Within a constant relaxation time in r2SCAN with spin-orbit coupling, NaGeAs in R3m, No. 160 (temperature: 900) is found to have a thermopower of the undoped material at 900 K of -117 μV/K.